| Crystal | Symmetry | Method | E_form [eV atom⁻¹] |
|---|---|---|---|
| monoclinic Pt₅Ni₃Si₄ | C2, monoclinic | optPBE-vdW | -0.53 |